Simulation summary

Task: estimate the B2GP-PLYP-D3(BJ)//ωB97X-D3(BJ) result for the gas-phase dissociative ionization e⁻ + GeBrI3 → GeI3 + Br⁺ + 2 e⁻ (remark: not checked against measurements).
Answer: minimum energy thermochemically required for the reaction at 0 K 14.60 eV

Q: What does r²SCAN give for a Zn atom (bonded to 3 O; 2.64 Å from the defect) at interstitial H (charge +1; as a hydroxyl; nearest metals Zn at 2.4 Å, Ga at 2.5 Å, Zn at 2.6 Å, Zn at 2.8 Å and Zn at 2.9 Å) in a-In–Ga–Zn–O with cation ratio In:Ga:Zn = 1:3:6 (remark: not checked against measurements; a learned potential made the glass; without the cell's charged background, about 0.2 eV higher per unit of positive charge; with the core hole its sign may differ)?
A: The initial-state Zn 1s core-level binding energy shift relative to the Zn average in the defect-free film is 0.56 eV and the initial-state Zn 1s core-level binding energy shift relative to the same atom in the defect-free structure is 0.28 eV.

Task: estimate the r²SCAN result for interstitial H in amorphous Ga-Zn oxide (Ga:Zn = 1:1) (charge +1, as a hydroxyl whose O is bonded to Zn at 1.92 Å, Zn at 2.11 Å, Zn at 2.21 Å, with the next O 2.14 Å from H) (remark: a learned potential made the glass; this method's wavenumbers just missed their lab check).
Answer: O-H stretching frequency in the harmonic approximation 3548 cm-1, O–H bond length 0.976 angstrom and net Bader charge of H 0.58 e

Q: What does transition-state theory on optB88-vdW//r2SCAN+rVV10 (no better than guessing on published processes) give for the initial uptake of bis(ethylcyclopentadienyl)ruthenium after the inhibitor 3-hexyne (100 Pa; a layer with a one-molecule gap in each cell wherever it stays) on clean Ru(0001) vs. β-Si$_3$N$_4$(0001) (6.0 OH/nm², 6.0 NH/nm²) (precursor at 10 Pa) (remark: r2SCAN+rVV10 missed its lab check on sticking probabilities; first steps on ideal surfaces, not a film's selectivity; the slab has a lower form; this approach missed its lab check on selectivity; uptake on Ru(0001) is rough)?
A: The log₁₀(r(Ru(0001))/r(hydroxylated Si$_3$N$_4$)), T = 150 °C is 13.5, the log₁₀(r(Ru(0001))/r(hydroxylated Si$_3$N$_4$)), T = 250 °C is 9.6 and the log₁₀(r(Ru(0001))/r(hydroxylated Si$_3$N$_4$)), T = 350 °C is 7.0.

Task: estimate the transition-state theory on optB88-vdW//r2SCAN+rVV10 result for H2 adsorbed on Cu2O(100) with 5.6 bridging OH per nm² (a model of copper's native oxide), carrying the product of O-H* + Ru(PhEt)(Et-chd) → O-Ru(PhEt)(Et-chd·H)* (1.43 nm² cell) (remark: not checked against measurements).
Answer: E$_a$(molecular desorption, 250 °C) in the Arrhenius rate law 0.04 eV, log10 of the first-order rate constant for molecular desorption in s⁻¹ at 150 °C 11.9, log10 of the first-order rate constant for molecular desorption in s⁻¹ at 250 °C 12.0, log10 of the first-order rate constant for molecular desorption in s⁻¹ at 350 °C 12.1 and log10 of the first-order rate constant for molecular desorption in s⁻¹ at 450 °C 12.1

Task: estimate the ωB97M-V/SMD//B3LYP-D4 with 12 explicit outer waters and a learned potential's vibrations result for the aqueous conversion of [Ag(NH2OH)2(H2O)2]⁺ (seesaw, singlet, ligand bound by 2 amine N, protonated at O on N ×2) to [Ag(NH2OH)2(H2O)]⁺ (T-shaped, singlet, ligand bound by 2 amine N, protonated at O on N ×2) (balanced by liquid water; ligand, in any protonation state: hydroxylamine) (remark: not checked against measurements; unsure by about 10 kJ/mol).
Answer: Gibbs energy change under standard-state conditions at 25 °C 19.0 kJ/mol

Task: estimate the HSE06-D3(BJ)//r2SCAN+rVV10 with a ωB97M-V cluster correction result for the etch step (*O)2SiF2 + CH3F(g) → (*O)SiF3 + *OCH3 (CH3F breaking the Si-O back bond; once the site has reacted with 1 HF) on (101)-oriented α-cristobalite SiO$_2$ with 4.9 single surface silanol groups per square nanometer (1.63 nm² cell) (remark: not checked against measurements).
Answer: reactant adsorption energy (negative if bound) -0.42 eV and reaction energy from separated reactants to product -0.24 eV

Task: estimate the HSE06 on r2SCAN geometries result for an In atom (bonded to 6 O; 3.83 Å from the defect) at an O vacancy holding one H (charge -1; as H on metal; the missing O was bonded to 1 In and 2 Zn; nearest metals Zn at 1.8 Å, Zn at 2.0 Å, In at 2.2 Å, In at 3.2 Å and Zn at 3.3 Å) in amorphous In-Zn oxide (In:Zn = 1:2) (remark: such values missed their lab check, which had only other elements; a learned potential made the glass; it may ionize in a larger cell; metals trap two of the electrons, and in HSE06 such forms are almost never as stable as charge +1).
Answer: ¹¹⁵In NMR quadrupolar coupling parameter C_Q 134 MHz

Task: estimate the HSE06 result for arsenic at an interstitial site in zinc-blende CdS [F$\bar{4}$3m, no. 216] (remark: a lower state may be missing; the guest may have taken a host atom's site; a further charge may be stable; this method missed its lab check).
Answer: most positive stable charge state 3 e and lower end of the stable charge-state range -1 e

Q: What does harmonic transition-state theory on r2SCAN+rVV10//rev-vdW-DF2 give for the reaction Cu(acac)2* → Cu(CH3C(O)CHC(CH2)O)(acac)* + H* on Al-terminated θ-CuAl2(001) (acac: acetylacetonate) (remark: the same calculation in rev-vdW-DF2 missed its lab check on barriers; the surface itself rearranges; a bond is so stretched that an adsorbate may be little more than its pieces; it probably has a faster way to split)?
A: The log10 of the backward rate constant in site⁻¹ s⁻¹ at 300 °C and unit coverages is 0.0.

Q: What does optB88-vdW//rev-vdW-DF2 give for the reaction SiCH3* + H* → CH4* + Si* on Si-terminated tetragonal MoSi2(112) precovered with 14.5 O per nm² (1.24 nm² cell) (remark: the same calculation in rev-vdW-DF2 missed its lab check on clean surfaces' barriers; the layer has a lower arrangement that the search missed; the surface itself rearranges; the layer rearranges into a higher form than its reference, and a lower one may exist; may include a further rebuilding of the surface)?
A: The ΔΔE_TS (covered − clean, each vs. gas phase) is 0.93 eV.

Task: estimate the transition-state theory on optB88-vdW//r2SCAN+rVV10 result for the reaction O-H* + Ru(tmm)(CO)3 → O-Ru(CO)3(tmm·H)* (Ru(tmm)(CO)3 = tricarbonyl(trimethylenemethane)ruthenium) at a full inhibitor layer of (dimethylamino)trimethylsilane (bound by SiMe3(NMe2) + H* → SiC3H9* + C2H7N; 3.0 per nm²) on hydroxylated m-ZrO$_2$($\bar{1}$11) slab carrying 4.5 bridging OH per nm² (1.33 nm² cell, gas at 10 Pa) (remark: not checked against measurements; from a constrained structure, not a true saddle; the final products' energy is unknown; with estimated vibrations).
Answer: log10(net TOF / s⁻¹) at 150 °C, without competing reactions -44.6, log10(net TOF / s⁻¹) at 250 °C, without competing reactions -36.2 and log10(net TOF / s⁻¹) at 350 °C, without competing reactions -30.4